DFT results

| crystal | space group | method | remark | share of the projected density of states at the Fermi level (Li s orbitals) [%] | share of the projected density of states at the Fermi level (Li p orbitals) [%] | share of the projected density of states at the Fermi level (Ir s orbitals) [%] | share of the projected density of states at the Fermi level (Ir p orbitals) [%] | share of the projected density of states at the Fermi level (Ir d orbitals) [%] | share of the projected density of states at the Fermi level (Ga s orbitals) [%] |
|---|---|---|---|---|---|---|---|---|---|
| LiIrGa2 intermetallic | Fm-3m | r²SCAN | not checked against measurements | 1 | 1 | 2 | 3 | 36 | 7 |